Calculated properties

[DFT-r2SCAN] Sc2OSe2 (C2/m, #12), temperature: 300, carriers: electrons, doping: 19: n-type power factor anisotropy at 300 K (AMSET, best-axis peak over worst-axis value at the same doping) = 214.1, ZT at optimal n-type doping (T = 300 K, assumed κL) = 0.38, deformation potential constant E1 for electrons = 2.2 eV, ε∞ (AMSET input) = 7.9
[DFT-r2SCAN] sodium hexafluorohafnate (10-10) surface (P-3m1, #164) (remark: perhaps lowered by a distortion): γ_surf = 0.14 J/m2
[r2SCAN+rVV10] Tl2HgSiSe4 (I-42m): shear modulus of elasticity = 13 GPa, modulus of elasticity = 35 GPa
[DFT-HSE06] thoreaulite (SnTa2O6): calculated minimum direct band gap = 3.03 eV
[the bands' velocities (r2SCAN, with PBEsol's spin-orbit correction)] rocksalt thorium mononitride, spin-orbit: if heavy: ωp (r2SCAN + SOC correction, if any) = 6.72 eV
[a thermal average over PBEsol's bands (fitted to HSE06's, with spin-orbit coupling)] Tl2O (P-3m1), carriers: holes: conductivity effective mass of holes from the HSE06 band structure = 0.256 m0
[derived from AMSET without the carriers' screening of phonons (r2SCAN's bands fitted to HSE06's, with spin-orbit coupling), and from the phonons' Boltzmann equation (r2SCAN)] ordered Cd0.5Zn0.5Te (R3m, #160), temperature: 300: ZT_max (p-type, T = 600 K, κph scaled from 300 K) = 0.24
[DFT-r2SCAN] BeB2O4 (I-4, #82): calculated density = 3.25 g/cm^3, decomposition energy ΔEd (compound minus competing phases) = 62 meV per atom, cohesive energy = 6.58 eV per atom
[DFT-r2SCAN] Na2HgCd3Te5 (P-1, #2): average volume per atom = 34.0 Å3/atom
[r2SCAN+U] PbCu2O2 (C2/c): magnetic moment per atom = 0.00 μB per atom
[DFT-r2SCAN] ordered Ta0.5Nb0.5 (Pm-3m, #221): lowest principal value of ρe-ph at 300 K from the r2SCAN functional = 16.39 micro-ohm cm, r2SCAN electrical resistivity anisotropy ratio (max/min) = 1.00, r2SCAN electron-phonon resistivity at 77 K in the Ziman approximation = 2.94 micro-ohm cm, r2SCAN phonon-limited TCR at 300 K = 0.353 % per K, Drude relaxation time at 300 K (r2SCAN) = 3.7 fs, r2SCAN plasma frequency = 9.01 eV
[DFT-r2SCAN] Mg4W3Mo3O16 (P3m1, #156): shear modulus of elasticity = 85 GPa, modulus of elasticity = 220 GPa
[DFT-PBEsol] Ti2Pt2AlSb (I-42d), (100) surface: γ_surf = 1.97 J/m2
[DFT-HSE06] orthorhombic antiperovskite Ba3SiO: calculated minimum direct band gap = 0.60 eV
[DFT-r2SCAN] SnMoO4 (Cmmm, #65): formation energy = -1.89 eV per atom
[r2SCAN, intrinsic part, bands filled at 300 K] Ta10Sb5As2Te (Pm, #6): r2SCAN spin Hall conductivity with spin polarization parallel to the spin current = 160 ħ/e S/cm, r2SCAN SHC = -792 ħ/e S/cm
[Boltzmann equation in the hybrid HSE06] cubic aluminum nitride (F-43m, #216), temperature: 300, grain: 20: average κL at 300 K (HSE06, BTE) = 313.63 W m⁻¹ K⁻¹, HSE06 Boltzmann-transport lattice thermal conductivity κl along the poorest-conducting direction at 300 K = 313.63 W m⁻¹ K⁻¹, κL,max/κL,min at 300 K (HSE06, BTE) = 1.00, HSE06-BTE average phonon linewidth normalized by frequency at 300 K = 0.18 %, coherence (tunnelling) conductivity normalised to total κL at 300 K (HSE06 + BTE) = 0.57 %, orientation-averaged phonon thermal conductivity at 300 K for a crystallite size of 20 nm, calculated with the HSE06 hybrid functional = 39.9 W m⁻¹ K⁻¹ [observed: AlN (2H, P63mc): thermal conductivity 2.85 W/(cm K)]
[DFT-HSE06] cadmium oxide (Fm-3m, #225): calculated minimum direct band gap = 2.27 eV, calculated band gap including spin-orbit coupling = 0.88 eV, calculated density = 8.18 g/cm^3, decomposition energy ΔEd (compound minus competing phases) = -302 meV per atom [observed: smallest direct gap 2.29 eV (polycrystal, optical, degenerate n-type, annealed at 1000 C, Burstein-shifted, photocurrent spectroscopy), optical gap 2.5 eV (direct), density 8150 kg/m³ (cubic, 298 K)]
[r2SCAN+U with independent particles and r2SCAN+U's gap, where absorption reaches 1 per μm] Sr2NbVO6 (I4/m, #87) (remark: by direct transitions alone, 1.79 eV above the indirect gap): threshold energy hν for an absorption coefficient of 1 per micron = 2.32 eV
[r2SCAN+rVV10] ZrNbS4 (0001) surface (P-3m1, #164): γ_surf = 0.18 J/m2
[DFT-HSE06] BeAsP (C2/c, #15): magnetic moment per atom = 0.00 μB per atom
[DFT-r2SCAN] Zn4Be3Si3O13 (P-43n, #218): direction-averaged CLTE at 300 K (full QHA with r2SCAN) = 3.9 ×10⁻⁶ K⁻¹, degree of cancellation of the positive thermal expansivity contribution by negative-γ phonon modes at T = 300 K (r2SCAN meta-GGA) = 8 %
[DFT-HSE06] HgZn2Sb3 (P21/c): calculated minimum direct band gap = 0.78 eV
[DFT-r2SCAN] LuYPt6 (111) surface (Fm-3m, #225): γ_surf = 1.77 J/m2
[vdW-DF-cx] PoS2 (P-3m1): magnetic moment per atom = 0.00 μB per atom
[DFT-r2SCAN] Li2La2Y4Ga (I4/mmm, #139): incompressibility = 32 GPa
[DFT-r2SCAN] LaAg4Cd7 (I4_1/a, #88): average volume per atom = 21.3 Å3/atom
[a learned potential, on a structure that the potential relaxed and DFT didn't] Ta3C2 (R3m, #160): mean atomic volume of the structure optimised with a machine-learned potential and not with DFT = 12.68 Å3/atom, E_f (MLIP energy and geometry, not DFT-relaxed) = -0.638 eV per atom, ML-potential decomposition energy (negative if stable, structure relaxed by the potential and not by DFT) = 101 meV per atom
[r2SCAN with the gap of HSE06, with independent particles] BeAl2SnO6 (Pnma): maximum principal long-wavelength index of refraction = 1.80, WDD single-effective-oscillator energy Eo = 12.6 eV
[HSE06, with r2SCAN's spin-orbit correction] ZnGeSe3 (I-42d, #122), wavelength: 470, thickness: 500, diameter: 20, bias: 1.2, gap: HSE06, bands: semilocal: calculated absorber energy bandgap (Eg) in the photodiode = 1.71 eV
[DFT-r2SCAN] PbPt6O8 (Pm-3, #200): average volume per atom = 12.6 Å3/atom
[r2SCANh] NdGeTaO6 (P312, #149): average volume per atom = 12.8 Å3/atom